Simulation summary

Compound	Space group	System	Theory	Remark	Electron affinity [eV]
indium aluminum arsenide In2AlAs3	C2221, No. 20	(110) surface, 5.6-Å-thick slab	HSE06	doubtful: the cells may differ in a second way, such as a distortion that only some of them made, so their differences needn't come from the stated change	3.79
Ag2HgGeSe3Te	Cm, No. 8	(010) surface, 12.6-Å-thick slab	HSE12	-	4.71
ordered Mg0.5Hg0.5S	Cm, No. 8	(010) surface, 7.6-Å-thick slab	WC	-	3.89
Li2BaCaP2	P-3m1	(11-20) surface, 4.4 Å film	r²SCAN+SOC	-	2.07